At the HISS level, CoMnGe [I4mm] (remark: doubtful: it relaxed to a cell whose proportions differ from the given one's by over 8%) shows a net spin moment of 2.00 μB per atom. In the lab, CoMnGe (TiNiSi type, Pnma) shows a saturation moment per atom of 1.38 μB (approximate).

At the PET-MAD-S 1.6 (machine-learned potential) level, Ga7N5P2 [I-4m2] shows an atomic volume of 13.5 A^3/atom.

According to PET-OMAD-S (machine-learned potential), Cu4ZrMg [F-43m] has a bulk modulus B of 118 GPa.

At the DFT-HSE06 level, Al3Ru4Nb [I4/mmm] (remark: doubtful: it includes the strain energy of another functional's geometry) shows a heat of formation of -0.88 eV atom⁻¹.